Calculated properties

| Formula | Symmetry | Theory | Debye temperature ΘD from the average sound velocity [K] | expt. |
|---|---|---|---|---|
| orthorhombic BaF2 | Pnma | PBEsol | 234.7 | BaF2 (cubic, Fm-3m): Debye temperature 282 K |